DFT results

vacuum-separated HfO₂ (101) slab containing 6 cation planes and constructed from the tetragonal structure (space group P42/nmc), indexed on a 3.6 × 3.6 × 5.2 Å cell, with 2 H2O taken up on each face, doped with 1 Si for Hf per 45 Å² cell, dopants in the second cation layer at the face with the lower vacuum level before doping / LDA on r2SCAN+rVV10 geometries (remark: not checked against measurements; sensitive to the arrangement of H) / vacuum-level offset relative to its undoped value (high-E_vac face minus low-E_vac face, labelled prior to doping): 0.64 eV
freestanding ZrO₂ membrane with (111) faces and 6 cation layers, derived from the polar oIII polymorph (Pca2_1), polar axis c, with 1 × (OH⁻ added on the positive face and H⁺ added on the negative face), doped with 2 Y for Zr and 1 O vacancy per 46 Å² cell, dopants in the outermost cation layer at the polarization's negative face / r2SCAN on r2SCAN+rVV10 geometries (remark: not checked against measurements; includes a lasting rearrangement of the host; sensitive to the arrangement of H) / ΔE_vac(doped) − ΔE_vac(undoped) with ΔE_vac taken as positive minus negative polar face: 0.71 eV
freestanding Hf₀.₅Zr₀.₅O₂ membrane with (001) faces and 6 cation layers, derived from the polar oIII polymorph (Pca2_1), polar axis c, Hf and Zr in alternate planes, 1×2 cell, with 2 × (OH⁻ added on the positive face and H⁺ added on the negative face), doped with 1 Ce for Hf per 53 Å² cell, dopants in the outermost cation layer at the polarization's positive face / r2SCAN on r2SCAN+rVV10 geometries (remark: not checked against measurements; sensitive to the arrangement of H) / ΔE_vac(doped) − ΔE_vac(undoped) with ΔE_vac taken as positive minus negative polar face: 0.05 eV
freestanding Hf₀.₅Zr₀.₅O₂ membrane with (111) faces and 6 cation layers, derived from the polar oIII polymorph (Pca2_1), polar axis c, Hf and Zr in alternate planes, 1×2 cell, with 2 × (OH⁻ added on the positive face and H⁺ added on the negative face), doped with 2 Y for Hf and 1 O vacancy per 91 Å² cell, dopants in the outermost cation layer at the polarization's positive face / r2SCAN+rVV10 (remark: not checked against measurements; includes a lasting rearrangement of the host; sensitive to the arrangement of H) / ΔE_vac(doped) − ΔE_vac(undoped) with ΔE_vac taken as positive minus negative polar face: -0.23 eV